DFT-PBEsol run on diffusion of the pair of substitutional Al and a vacancy on Ti sites along the Σ13 (510)[001] symmetric tilt grain boundary in rock-salt TiN (remark: not checked against measurements) finished: migration barrier E_m, [001] direction = 3.53 eV, migration barrier E_m, [1-50] direction = 3.81 eV, minimum migration barrier over directions, relative to the bulk value = -0.41 eV, migration barrier in the easiest direction minus the bulk's, plus the segregation energy = -0.92 eV